Computed values

With DFT-r2SCAN, we obtain for Mn substituting for V in corundum-type V2O3 [R-3c] (25% Mn) a density of electronic states g(E) within roughly 0.4 eV on either side of the Fermi level of 0.510 states/eV per atom, a spin polarization around the Fermi energy of 99.96 %, a total spin moment per cell of 10 Bohr magnetons and a largest atomic spin magnetic moment of 4.039 Bohr magnetons.

With DFT (LDA), we obtain for a P atom occupying a C lattice site in In2V4CN [P-3m1, no. 164] (1 in 4) a density of electronic states g(E) within roughly 0.4 eV on either side of the Fermi level of 0.801 states/eV per atom.

Calculations on ordered W0.5Mo2.5Al [P-4m2, no. 115] with DFT-PBEsol yield a density of electronic states g(E) within roughly 0.4 eV on either side of the Fermi level of 0.429 states/eV per atom.

With BEEF-vdW, we obtain for Hf2Ta2Se7Te [Pm] a density of electronic states g(E) within roughly 0.4 eV on either side of the Fermi level of 0.393 states/eV per atom.

Calculations on Pd3Se4 [C2/m, no. 12] with SG4 yield a density of electronic states g(E) within roughly 0.4 eV on either side of the Fermi level of 0.481 states/eV per atom.

With DFT (LDA), we obtain for a neutral Ta antisite on the Hf site in ordered HfTa1.5Nb0.5C3 [P-1, no. 2] (24-atom cell) a density of electronic states g(E) within roughly 0.4 eV on either side of the Fermi level of 0.305 states/eV per atom.

With DFT-HSE06, we obtain for a Mg atom occupying a Zn lattice site (10-fold site) in Zn8Ni4La [C2/m, no. 12] (1 in 16) a density of electronic states g(E) within roughly 0.4 eV on either side of the Fermi level of 0.428 states/eV per atom.

Calculations on a N atom occupying an O lattice site (next to 2 Ti and 1 W) in TiWO4 [I-4m2, no. 119] (5% N) with DFT-r2SCAN (remark: doubtful: the cells may differ in a second way, such as a distortion that only some of them made, so their differences needn't come from the stated change) yield a density of electronic states g(E) within roughly 0.4 eV on either side of the Fermi level of 0.271 states/eV per atom.

With DFT-r2SCAN, we obtain for V3Ti2ZrC6 [C2/m, no. 12] a density of electronic states g(E) within roughly 0.4 eV on either side of the Fermi level of 0.397 states/eV per atom.

Calculations on a neutral Ti monovacancy (next to 4 O) in Ti8CO4 [P-4m2, no. 115] (26-atom cell) with DFT (LDA) yield a density of electronic states g(E) within roughly 0.4 eV on either side of the Fermi level of 0.674 states/eV per atom.

With DFT-HSE06, we obtain for an As atom occupying a Nb lattice site (8-fold site) in gamma-pentaniobium trisilicide (1 in 20) a density of electronic states g(E) within roughly 0.4 eV on either side of the Fermi level of 0.513 states/eV per atom.

With WC, we obtain for La2Sb [Pnma] a density of electronic states g(E) within roughly 0.4 eV on either side of the Fermi level of 1.123 states/eV per atom.

With HISS, we obtain for Ga9Zn3Sr [C2/m, no. 12] a density of electronic states g(E) within roughly 0.4 eV on either side of the Fermi level of 0.283 states/eV per atom.

With r2SCAN+SOC, we obtain for a neutral Pt vacancy (site 1 of 4) in Pt9CuZn2 [P4/mmm] (48-atom cell) a density of electronic states g(E) within roughly 0.4 eV on either side of the Fermi level of 0.751 states/eV per atom.

Calculations on Pb substituting for Nb (14-fold site) in Ta4Nb3V [P4/mmm] (1 in 12) with DFT-HSE06 yield a density of electronic states g(E) within roughly 0.4 eV on either side of the Fermi level of 0.958 states/eV per atom.

With AM05, we obtain for a neutral Re antisite on the W site in ReW2O9 [Cmmm, no. 65] (24-atom cell) a density of electronic states g(E) within roughly 0.4 eV on either side of the Fermi level of 0.264 states/eV per atom.

Calculations on FeCo6P4 [P-6m2] with DFT-r2SCAN (remark: not the ground state; doubtful: the run may have ended in a false, metastable or unconverged electronic or spin state) yield a density of electronic states g(E) within roughly 0.4 eV on either side of the Fermi level of 0.566 states/eV per atom, a spin polarization around the Fermi energy of -37.00 % and a largest atomic spin magnetic moment of 3.092 Bohr magnetons.

With DFT-HSE06, we obtain for Co substituting for Ni in ZrNi4In [F-43m] (1 in 16) a density of electronic states g(E) within roughly 0.4 eV on either side of the Fermi level of 0.569 states/eV per atom.

With DFT-HSE06, we obtain for a neutral Ag monovacancy in AgAu4Nb [P4/mmm, no. 123] (24-atom cell) a density of electronic states g(E) within roughly 0.4 eV on either side of the Fermi level of 0.407 states/eV per atom.

With DFT-PBEsol, we obtain for a C atom occupying a H lattice site (9-fold site) in plutonium(III) hydride [P63/mmc, no. 194] (16.7% C) (remark: not the ground state) a density of electronic states g(E) within roughly 0.4 eV on either side of the Fermi level of 1.175 states/eV per atom, a spin polarization around the Fermi energy of 91.37 %, a total spin moment per cell of 8.917 Bohr magnetons and a largest atomic spin magnetic moment of 3.644 Bohr magnetons.

Calculations on a Mg atom occupying a Ti lattice site in Ir7Ti4Si6 [Im-3m, no. 229] (1 in 8) with DFT-PBEsol yield a density of electronic states g(E) within roughly 0.4 eV on either side of the Fermi level of 0.380 states/eV per atom.

With r2SCAN+rVV10, we obtain for Ga3AuNi4 [P4/mmm, no. 123] a density of electronic states g(E) within roughly 0.4 eV on either side of the Fermi level of 0.476 states/eV per atom.

Calculations on a neutral Cu monovacancy (site 1 of 5) in AlCu5Ti6 [P4mm, no. 99] (48-atom cell) with N12 yield a density of electronic states g(E) within roughly 0.4 eV on either side of the Fermi level of 0.682 states/eV per atom.

Calculations on GaIrZr4 [P4/mcc, no. 124] with rev-vdW-DF2 yield a density of electronic states g(E) within roughly 0.4 eV on either side of the Fermi level of 1.211 states/eV per atom.